Simulation summary

## Pm-3m HfRu(110) on F-43m CdTe(110)
r2SCAN+rVV10 results
shortest distance across: 2.70 Å
interface dipole: 0.56 eV

## P-3m1 Ag2F(10-10) on P-4m2 InGaP2(100) [zincblende (110)]
r2SCAN+rVV10 results
shortest distance across: 2.16 Å
interface dipole: 0.08 eV

## cubic LiTl(100)/tetragonal CdGeAs₂(110) stack
r2SCAN+rVV10 results
shortest distance across: 2.50 Å
interface dipole: -1.90 eV

## tetragonal CoSn₂(110)/orthorhombic MoO₃(100) stack
r2SCAN+rVV10 results
shortest distance across: 1.89 Å
interface dipole: -2.15 eV

## tetragonal Nb₄O₅(101)/cubic ThO₂(111) stack
r2SCAN+rVV10 results
shortest distance across: 2.07 Å
interface dipole: 0.62 eV

## orthorhombic ScSi(111)/4H SiC(112̄0) stack
r2SCAN+rVV10 results
shortest distance across: 1.94 Å
interface dipole: -0.99 eV

## orthorhombic MoGe₂(001)/hexagonal MoTe₂(0001) stack
r2SCAN+rVV10 results
shortest distance across: 2.74 Å
interface dipole: 0.08 eV

## cubic NbRh₃(100)/cubic RuS₂(100) stack
r2SCAN+rVV10 results
shortest distance across: 2.22 Å
interface dipole: 0.26 eV

## W(100) (Pm3̄n)/hexagonal ZnO(101̄0) stack
r2SCAN+rVV10 results
shortest distance across: 1.88 Å
interface dipole: -0.15 eV

## cubic TiN(100)/trigonal CaI₂(0001) stack
r2SCAN+rVV10 results
shortest distance across: 3.40 Å
interface dipole: -0.05 eV

## P42/mnm TaO2(100) on Pbca HfO2(011)
r2SCAN+rVV10 results
shortest distance across: 1.95 Å
interface dipole: 1.61 eV

## cubic Au(100)/orthorhombic Sr₂In₂O₅(100) stack
r2SCAN+rVV10 results
shortest distance across: 2.19 Å

## hexagonal Ti₂AlC(0001)/tetragonal Ba₂HfS₄(001) stack
r2SCAN+rVV10 results
shortest distance across: 2.44 Å
interface dipole: 2.94 eV

## cubic Ir(111)/rhombohedral BaGeF₆(112̄0) stack
r2SCAN+rVV10 results
shortest distance across: 2.46 Å
interface dipole: 0.65 eV

## tetragonal HfH₂(101)/monoclinic Nb₂O₅(001) stack
r2SCAN+rVV10 results
shortest distance across: 2.03 Å
interface dipole: -1.26 eV

## tetragonal TiAl(101)/hexagonal MoTe₂(0001) stack
r2SCAN+rVV10 results
shortest distance across: 2.77 Å
interface dipole: 0.20 eV